Within r²SCAN on r²SCAN+rVV10 geometries, a C atom (in C8H8O2Ru; bonded to 2 H and 2 C; one of 2 alike) of the adsorbed product of the step Ru(chd)(CO)3 → Ru(chd)(CO)2* + CO (chd = 1,3-cyclohexadiene) on (101) face of alpha-cristobalite SiO2 carrying 4.9 hydroxyls per square nanometre as single silanols (areal coverage of 0.61 per square nanometer) (remark: the product may have lower forms) is found to have a Bader effective charge of carbon in the ground state of 0.04 e, a C Bader charge (core-hole state, incl. hole charge) of -1.06 e and a Bader electron gain ΔN of the adsorbate in response to core ionization (overestimates the transferred charge) of 0.06.